* unmodified (-111) face of monoclinic-phase HfO2, etch step *Hf + *OH + HBr(g) → *Hf-Br + H2O(g) (HBr turning OH into H2O; once the site has reacted with 1 HBr), cell area 1.31 nm²: RPBE//r2SCAN+rVV10 (remark: not checked against measurements; other bonds change too) largest cumulative energy rise from any state to a later one on the reaction and desorption pathway 0.20 eV
* gas-phase reaction Al(EtCp)I2 → AlHI2 + cyclo[C(CHCH3)CHCHCHCH]: CCSD(T)//PBE0-D3(BJ) (remark: the same calculation in ωB97M-V missed its lab check on main-group barriers; a bond opens before this saddle, over an unknown barrier) enthalpy of activation at 298 K for a single step 186.8 kJ mol⁻¹
* fcc Rh(111)/O (7.1 atoms/nm²)/fcc Rh(111) interface, aligned leads with parallel close-packed rows, layers given bottom to top: r2SCAN + Landauer transport (remark: this method missed its lab check on sharp joins of pure metals; an idealized interface; it has moments that may be an artifact; a lower structure may exist) ASR (area-specific resistance) 0.325 fΩ m², mean reflection coefficient for electrons 41.4 %, conductance per area from the Landauer formula 1.273 ×10¹⁵ S/m²
* gas-phase dissociation c-C4H2F6⁻ (much stretched) → C4HF6 (SMILES FC1(F)[CH]C(F)(F)C1(F)F) + H⁻, parent molecule: 1,1,2,2,3,3-hexafluorocyclobutane: ωB97M-V//ωB97X-D3(BJ) (remark: not checked against measurements; the ion is at best metastable) ΔE_diss(0 K) 3.36 eV
* zinc-blende AlAs in F-43m, interstitial B, charge +1, no free-carrier scattering, 1e20 defects/cm³: r2SCAN + T-matrix and Boltzmann transport (remark: this method missed its lab check on dopants that give free carriers; the defect's scattering is probably a little low) average inverse relaxation time for phonon-defect scattering at 0.5 THz 0.063 ns⁻¹, average inverse relaxation time for phonon-defect scattering at 1 THz 1.6 ns⁻¹, average inverse relaxation time for phonon-defect scattering at 1.5 THz 26 ns⁻¹, average inverse relaxation time for phonon-defect scattering at 2 THz 180 ns⁻¹, average inverse relaxation time for phonon-defect scattering at 3 THz 68 ns⁻¹, average inverse relaxation time for phonon-defect scattering at 4 THz 58 ns⁻¹
* gaseous W(CO)4(NCMe), name: (acetonitrile)tetracarbonyltungsten: B2GP-PLYP-D3(BJ)//ωB97X-D3(BJ) (remark: not checked against measurements) first vertical ionization energy 7.43 eV, ionization energy (adiabatic) 7.30 eV, vertical electron affinity (VEA) 1.07 eV, adiabatic electron affinity 1.25 eV, vertical detachment energy of the anion 1.42 eV
* the reaction CH3O* → CH3* + O* on Ir(211): r2SCAN+rVV10//rev-vdW-DF2 (remark: the same calculation in rev-vdW-DF2 missed its lab check) activation energy from the adsorbed reactant 1.55 eV
* H-passivated Si(001)-(2×1) with nonrebonded SB step edges, reaction Si3H8(g) + H* → SiH3* + Si2H6(g) (exchange with a surface group; the molecule's Si atom gives one of its own H atoms to the leaving group, and takes the surface's) at a surface Si atom at a step's edge, surface supercell of 4.73 nm²: ωB97M-V//r2SCAN+rVV10 with a CCSD(T) cluster correction (remark: not checked against measurements) adsorption energy of the reactant before it reacts (negative values mean binding) -0.49 eV, energy of the separated products relative to the separated reactants -0.15 eV, energy of the adsorbed products relative to the separated reactants, before desorption -0.50 eV, energy cost of desorbing the gaseous product from the surface 0.35 eV
* amorphous In-Ga-Zn-O (In:Ga:Zn = 2:1:1), O atom (bonded to 1 In, 1 Ga and 1 Zn; 3.28 Å from the defect) at an O vacancy holding two H (charge +2; as one H on metal and a hydroxyl; the missing O was bonded to 3 In and 1 Zn; nearest metals Zn at 1.8 Å, In at 2.1 Å, In at 2.4 Å, In at 2.4 Å and Ga at 3.8 Å): HSE06 on r2SCAN geometries (remark: such values missed their lab check; a learned potential made the glass) ¹⁷O quadrupole coupling C_Q (eQV_zz/h) 4.89 MHz
* paratellurite (TeO2), molybdenum atom occupying a tellurium lattice site (MoTe), chemical potentials referenced to the elemental phases: HSE06 (remark: a hybrid suits this metal reservoir poorly; not checked against measurements) formation energy with the Fermi level at midgap -1.42 eV, favoured charge state with the Fermi energy at the middle of the band gap 0.00 e, formation energy (charge +2, Fermi level at VBM) -5.52 eV, formation energy (charge 0, Fermi level at VBM) -1.42 eV, formation energy (charge -1, Fermi level at VBM) 1.17 eV, formation energy (charge -2, Fermi level at VBM) 4.39 eV
* amorphous Ga-Zn-O with Ga:Zn = 1:5, Zn atom (neighbours O at 1.94, 1.96 and 1.99 Å; H at 1.75 Å; nearest metal Zn at 2.77 Å; 1.75 Å from the defect) at interstitial H (charge 0; as H on metal; nearest metals Zn at 1.7 Å, Zn at 1.7 Å, Zn at 2.4 Å, Ga at 3.0 Å and Ga at 3.3 Å): HSE06 on r2SCAN geometries (remark: a learned potential made the glass; this form is never the stable one in HSE06) s-projected atomic spin population (PAW sphere) -0.003 electrons, p contribution to the atom's net spin in its projector augmented-wave (PAW) sphere 0.020 electrons, on-site d spin population (PAW sphere) 0.039 electrons
* zinc-blende GaAs in F-43m, Co on Ga's site: r2SCAN QTAIM charge of the Co atom with the defect in the 0 charge state 0.50 e, QTAIM charge of the Co atom with the defect in the -1 charge state 0.53 e
* amorphous In-Zn oxide (In:Zn = 1:3), O atom (of a hydroxyl; neighbours Zn at 2.08 Å (which has 4 O), Zn at 2.09 Å (4 O), In at 2.32 Å (5 O); H at 0.974 Å; 0.97 Å from the defect) at an O vacancy holding two H (charge +2; as one H on metal and a hydroxyl; the missing O was bonded to 3 In and 1 Zn; nearest metals Zn at 2.1 Å, In at 2.1 Å, In at 2.2 Å, In at 2.7 Å and Zn at 2.8 Å): LAK on r2SCAN geometries (remark: such values missed their lab check; a learned potential made the glass) ¹⁷O quadrupole coupling C_Q (eQV_zz/h) -6.12 MHz, quadrupolar asymmetry parameter η_Q 0.35
* the gas-phase dissociative ionization e⁻ + MoO2Cl2 → MoO2Cl + Cl⁺ + 2 e⁻: CCSD(T)//ωB97X-D3(BJ) (remark: not checked against measurements; some of this molecule's thresholds have a large triples correction) 0 K thermochemical limit for the reaction 17.09 eV
* 4H-SiC, gallium atom occupying a silicon lattice site (GaSi), at the h site of Si, total magnetic moment 1 μ_B for q = 0 and 0 μ_B for q = -1: DD-r2SCAN (remark: from an extrapolated curve; such values missed their lab check) E_rel (q = 0, from the q = -1 geometry) 0.21 eV, Huang–Rhys factor for lattice relaxation after the charge-state change -1 → 0, evaluated in charge state 0 3.6
* gas-phase reaction TiI4 → TiI3 + I: r2SCAN-D4//PBE0-D3(BJ) BDE_298 257.4 kJ mol⁻¹
* bare NiAl(110), I atom (bonded to Ni and Al of the surface) of reacted SiI4 (split into Si (on Al and Ni) and 4 × I (on Al and Ni)), coverage 1.08 per nm²: r2SCAN ΔSCF on r2SCAN+rVV10 geometries (remark: its lab check passed, but had no case like this; other products may be lower) binding energy E_b of the iodine 3d5/2 level with respect to the Fermi energy after calibration to one experimental line 619.25 eV
* reaction [VF5(OH)]⁻ + HF ⇌ [VF6]⁻ + H2O in aqueous solution: ωB97M-V/SMD//B3LYP-D4 with no outer waters (remark: not checked against measurements, and ωB97M-V/SMD's mean absolute error on binding constants is 8.1 log units) log_10 K (25 °C) 3.9, standard molar Gibbs energy of reaction at 25 °C -22.3 kJ mol⁻¹
* gas-phase reaction TaF4Cl → TaF3Cl + F: CCSD(T)//PBE0-D3(BJ) BDE_298 573.5 kJ mol⁻¹
* wurtzite-structure AlN containing 16.7 at.% calcium and 16.7 at.% hafnium relative to total cations, 0 GPa, one Al32Ca8Hf8N48 quasirandom supercell, lowest of the unconstrained ferroelectric switching paths found, 48 formula units: r2SCAN+rVV10 volume per cation site (TS) 24.53 Å3, axial ratio c/a at the transition state 1.574, computed band gap (at the transition state) 2.1 eV
* AlBrI2(ads) on Al3Ta(110) with Al termination: optB88-vdW//rev-vdW-DF2 (remark: the same calculation in rev-vdW-DF2 missed its lab check) E_ads (negative if bound) -2.55 eV, ΔE_form (ref. Al(s), HBr(g), HI(g), H2(g)) -5.61 eV
* missing oxygen atom near the interface of o-Hf0.5Zr0.5O2(100) on a-SiO2, site in the amorphous SiO2 film, 4.4 Å off interface 1, CN = 2 (Si): HISS (remark: one site in one model; shallow levels aren't counted) favored charge state at E_F = E_V of orthorhombic Hf0.5Zr0.5O2 2 e, thermodynamically stable charge state at E_F = E_CBM of orthorhombic Hf0.5Zr0.5O2 0.00 e
* amorphous InGaZnO4, O atom (bonded to 2 In, 1 Ga and 1 Zn; 3.33 Å from the defect) at interstitial H (charge -1; as a hydroxyl; nearest metals Zn at 2.3 Å, Ga at 2.4 Å, Zn at 2.6 Å, Ga at 2.7 Å and Zn at 2.7 Å): HSE06 on r2SCAN geometries (remark: such values missed their lab check; a learned potential made the glass; the structure isn't a minimum in HSE06; it may ionize in a larger cell; metals trap two of the electrons, and in HSE06 such forms are almost never as stable as charge +1; includes a lasting rearrangement of the glass; the sign means little, as η is near 1) ¹⁷O quadrupole coupling C_Q (eQV_zz/h) -2.70 MHz
* an adlayer of Me-amd on Co/Si-terminated CoSi(100), 1.56 nm² cell, Me-amd: N,N'-dimethylacetamidinate: rev-vdW-DF2 (remark: a forced packing, past saturation) work function at a coverage of 5.1 per nm² 2.21 eV, q_Bader per adsorbate (average, 5.1 nm⁻²) -0.72 e